Formula & Space group & Case & Theory & Result \\
\hline
BaAl$_2$O(BO$_3$)$_2$ & R32 & (10$\bar{1}$4) facet & r2SCAN & surface energy per unit area 0.84 J/m² \\
Ta2Ni3Si & P63/mmc & - & r2SCAN & cell volume per atom 12.8 A^3/atom \\
Cs4Au3 & I-43d & - & r2SCAN & shear elastic modulus 5 GPa; Young modulus 13 GPa \\
1T-CrSe$_2$ & - & - & r2SCAN & magnetization M 0.77 Bohr magnetons per atom \\